tetragonal ScInGa$_2$N$_4$ (scandium indium gallium nitride) (space group P4/mmm) by AM05 (remark: doubtful: it includes the strain energy of another functional's geometry) -> formation energy -0.35 eV per atom